DFT results

* o-HfO₂ (space group Pca2₁, #29), (v_O–Ti_Hf) defect complex, charge -1, spin 1/2, on the O site with 4 Hf at a mean 2.18 Å, about C1 symmetry, nucleus: O with 2 Hf at 2.00 to 2.07 Å and 1 Ti at 2.13 Å, 2.13 Å from the atom with the most spin: HSE (remark: the electron may be partly the host's own) isotropic hyperfine interaction with the oxygen-17 nucleus 0.60 MHz, ¹⁷O dipolar hyperfine coupling T (A∥ = a_iso + 2T) -2.45 MHz, e²qQ/h for ¹⁷O 1.81 MHz, asymmetry parameter of the electric-field-gradient (EFG) tensor 0.57, atomic spin population (Voronoi partitioning) 0.023 electrons, atomic p spin population ρ_p (PAW sphere) 0.005 electrons
* alpha-Al₂O₃, (Zn_Al–C_O) defect complex, charge +2, spin 1/2, about C1 symmetry, nucleus: O with 3 Al at 1.79 to 1.91 Å, 2.59 Å from the atom with the most spin: HSE isotropic hyperfine interaction with the oxygen-17 nucleus -18.4 MHz, ¹⁷O dipolar hyperfine coupling T (A∥ = a_iso + 2T) -7.21 MHz, e²qQ/h for ¹⁷O 2.64 MHz, asymmetry parameter of the electric-field-gradient (EFG) tensor 0.59, atomic spin population (Voronoi partitioning) 0.042 electrons, s-orbital spin population in the atom's PAW sphere 0.002 electrons